First-principles data

Q: What does LDA give for a (110)-oriented rock-salt SrO/BaO superlattice (3 and 1 cation planes in turn, stress-free) (remark: not checked against measurements)?
A: The energy relative to 0.75 rock-salt SrO + 0.25 rock-salt BaO is 50.5 meV per formula unit.